Simulation summary

Crystal & Space group & System & Functional & Remark & Result \\
\hline
InGaAs2 & R-3m & -0.75% biaxial strain in the (11-20) plane & HSE & - & density of states within about 0.2 eV of the Fermi energy 0.451 states/eV per atom; average electron speed at the Fermi level 8.550 10⁵ m/s \\
Ru$_{3}$Ir$_{4}$Co & Amm2 & - & GGA-PBEsol & - & density of states within about 0.2 eV of the Fermi energy 1.045 states/eV per atom \\
Ga$_{4}$P$_{3}$N & Pm$\bar{3}$m & - & GGA-PBEsol & doubtful & density of states within about 0.2 eV of the Fermi energy 0.437 states/eV per atom \\
Cs$_{2}$Li$_{2}$RhO$_{4}$ & Immm & - & GGA-PBEsol & - & density of states within about 0.2 eV of the Fermi energy 0.405 states/eV per atom; spin polarisation of the electronic states near the Fermi level -88.65 %; largest on-site spin moment 0.534 μ_B \\
Sc$_{3}$ZrNi$_{2}$ & P4/mmm & in the Sc$_{3}$ZrPd$_{2}$ lattice & HSE & - & density of states within about 0.2 eV of the Fermi energy 0.741 states/eV per atom \\
SrPd$_{3}$Li$_{2}$ & P6/mmm & - & M11-L & - & density of states within about 0.2 eV of the Fermi energy 0.225 states/eV per atom \\
TiNb4C4 & I4/m & +2% uniaxial strain along [110], other dimensions held & HSE03 & - & density of states within about 0.2 eV of the Fermi energy 0.400 states/eV per atom \\
Ta$_{2}$Nb$_{5}$ & I4/mmm & - & LDA (VWN) & - & density of states within about 0.2 eV of the Fermi energy 1.493 states/eV per atom \\
TiRh$_{7}$ & Fm$\bar{3}$m & biaxial ε$_{∥}$ = +1%, (110) plane & WC & doubtful: the k-mesh, or the interpolation on it, may be too coarse & density of states within about 0.2 eV of the Fermi energy 0.917 states/eV per atom \\
TiRu3 & Pm-3m & - & PBEsol+SOC & - & density of states within about 0.2 eV of the Fermi energy 1.166 states/eV per atom; average electron speed at the Fermi level 4.258 10⁵ m/s; VRH Young's modulus 305.8 GPa; elastic tensor component C$_{11}$ 380.9 GPa; elastic tensor component C$_{12}$ 220.9 GPa; elastic tensor component C$_{44}$ 149.6 GPa \\
TiNbMoAl$_{2}$ & P$\bar{1}$ & +2% [001] uniaxial strain & DFT-LDA & - & density of states within about 0.2 eV of the Fermi energy 0.774 states/eV per atom \\
AgTi$_{7}$ & Fm$\bar{3}$m & - & LAK & doubtful: the average over energy may be far from the value at the Fermi level itself, and can even change the other way & density of states within about 0.2 eV of the Fermi energy 1.688 states/eV per atom \\
TaCu$_{5}$ & P$\bar{6}$2m & - & TPSS & - & density of states within about 0.2 eV of the Fermi energy 0.435 states/eV per atom \\
ordered ScSb$_{0.5}$As$_{0.25}$P$_{0.25}$ & P$\bar{3}$m1 & - & BEEF-vdW & - & density of states within about 0.2 eV of the Fermi energy 0.276 states/eV per atom \\
Ca$_{2}$In & Cmc2$_{1}$ & - & r²SCAN & doubtful & density of states within about 0.2 eV of the Fermi energy 0.418 states/eV per atom \\
IrNi3Cu3 & I4mm & - & GGA-PBEsol & doubtful & density of states within about 0.2 eV of the Fermi energy 1.142 states/eV per atom; largest on-site spin moment 0.592 μ_B \\
ZnAg & Fd$\bar{3}$m & - & vdW-DF3-opt2 & - & density of states within about 0.2 eV of the Fermi energy 0.277 states/eV per atom \\
Sc$_{5}$GeTe$_{4}$ & I4/m & strained +4.5% in shear between [100] and [001] & OFR2 & - & density of states within about 0.2 eV of the Fermi energy 0.642 states/eV per atom \\
rocksalt ZnS & Fm$\bar{3}$m & R$\bar{3}$m starting geometry & GGA-PBEsol & - & density of states within about 0.2 eV of the Fermi energy 0.245 states/eV per atom; average electron speed at the Fermi level 3.658 10⁵ m/s; total energy per atom referenced to the wurtzite (B4) structure 268.4 meV per atom \\
Ag$_{9}$Li & Pmmm & - & HSE & doubtful: the k-mesh, or the interpolation on it, may be too coarse & density of states within about 0.2 eV of the Fermi energy 0.238 states/eV per atom \\
BiP & R-3m & at 0.5 GPa & HSE & - & density of states within about 0.2 eV of the Fermi energy 0.047 states/eV per atom \\
Ag$_{5}$RhPt$_{2}$ & P3m1 & in the Fe$_{5}$RhPt$_{2}$ lattice & r²SCAN & - & density of states within about 0.2 eV of the Fermi energy 0.553 states/eV per atom \\
Hf3Fe4Ga & R-3m & - & DFT-LDA & - & density of states within about 0.2 eV of the Fermi energy 1.021 states/eV per atom \\
Ti & Fm-3m & - & MS2 & - & density of states within about 0.2 eV of the Fermi energy 1.571 states/eV per atom; average electron speed at the Fermi level 3.455 10⁵ m/s \\
AgIn & P6/mmm & - & DFT-LDA & - & density of states within about 0.2 eV of the Fermi energy 0.361 states/eV per atom \\
CaLiGe & P63/mmc & - & DFT-LDA & doubtful & density of states within about 0.2 eV of the Fermi energy 0.490 states/eV per atom \\
YbMn$_{2}$Sn$_{2}$ & I4/mmm & - & r²SCAN & not the ground state; 4f moments left out & density of states within about 0.2 eV of the Fermi energy 0.439 states/eV per atom; spin polarisation of the electronic states near the Fermi level -11.96 %; largest on-site spin moment 4.014 μ_B \\
Co4Pt5Cu & P4/mmm & +3% biaxial strain in the (001) plane, other dimensions held & DFT-LDA & - & density of states within about 0.2 eV of the Fermi energy 1.133 states/eV per atom; spin polarisation of the electronic states near the Fermi level -60.92 %; largest on-site spin moment 1.917 μ_B; magnetocrystalline anisotropy K per atom (K > 0 for an easy axis) 0.333 meV per atom; magneto-crystalline anisotropy energy (MAE) per volume (positive values favour an easy axis) 3.972 MJ/m³; orbital magnetic moment of the most magnetic element 0.091 μ_B \\
La2NiCuSi4 & Amm2 & +2.4% biaxial strain in the (001) plane & GGA-PBEsol & - & density of states within about 0.2 eV of the Fermi energy 0.305 states/eV per atom; total energy per atom referenced to zero strain 10.85 meV per atom; ⟨σ$_{∥}$⟩ (tension positive) 3.968 GPa \\
Pd$_{2}$PtB$_{2}$ & C2 & - & revTPSS & - & density of states within about 0.2 eV of the Fermi energy 0.145 states/eV per atom \\
TaCo$_{2}$Ni & I$\bar{4}$m2 & - & r²SCAN & - & density of states within about 0.2 eV of the Fermi energy 0.500 states/eV per atom; average electron speed at the Fermi level 3.765 10⁵ m/s; spin polarisation of the electronic states near the Fermi level -33.83 %; largest on-site spin moment 1.409 μ_B \\
GeSiC & Ima2 & at 4.5 GPa & GGA-PBEsol & - & density of states within about 0.2 eV of the Fermi energy 0.395 states/eV per atom \\